PBEsol gives TiRuSi (space group #62) (uniaxial strain ε = -1% along [010]) (remark: doubtful: the average over energy may be far from the value at the Fermi level itself, and can even change the other way) a density of states within about 0.4 eV of the Fermi level of 0.611 states/eV per atom.